Computed values

cobalt(II) chromate (CoCrO4) in Cmcm; HSE06; maximum on-site magnetic moment: 2.61 μ_B; μ_0M_s: 0.00 T; energy by which FM order is favored over the best competing order: -3 meV per magnetic atom
MnPd4 intermetallic in I4/m; r2SCAN; maximum on-site magnetic moment: 4.22 μ_B; μ_0M_s: 0.00 T; magnitude of the spin polarization at the Fermi level: 0.00 %; energy by which FM order is favored over the best competing order: -38 meV per magnetic atom
Fe4Co intermetallic in I4/mmm; r2SCAN; maximum on-site magnetic moment: 2.90 μ_B; μ_0M_s: 2.51 T; magnitude of the spin polarization at the Fermi level: 39 %; energy by which FM order is favored over the best competing order: 151 meV per magnetic atom
cesium copper manganese chloride (Cs2CuMnCl6) in I4/mmm; r2SCAN; maximum on-site magnetic moment: 4.17 μ_B; μ_0M_s: 0.18 T; energy by which FM order is favored over the best competing order: 3 meV per magnetic atom
La3 Sb1 Si1 in Pnma; r²SCAN+rVV10 (remark: the magnetic order is undecided); maximum on-site magnetic moment: 0.17 μ_B; μ_0M_s: 0.07 T; magnitude of the spin polarization at the Fermi level: 9 %
chromium thorium nitride (Cr2Th3N6) in I4/mmm; r2SCAN; maximum on-site magnetic moment: 1.74 μ_B; μ_0M_s: 0.00 T; magnitude of the spin polarization at the Fermi level: 0.00 %; energy by which FM order is favored over the best competing order: -98 meV per magnetic atom
Mn13Fe2 intermetallic in P-1; r2SCAN; maximum on-site magnetic moment: 3.71 μ_B; μ_0M_s: 0.00 T; magnitude of the spin polarization at the Fermi level: 0.00 %
nickel vanadium oxide (Ni2V8O15) in C2/c; r2SCAN; maximum on-site magnetic moment: 1.51 μ_B; μ_0M_s: 0.48 T; magnitude of the spin polarization at the Fermi level: 100 %; energy by which FM order is favored over the best competing order: -43 meV per magnetic atom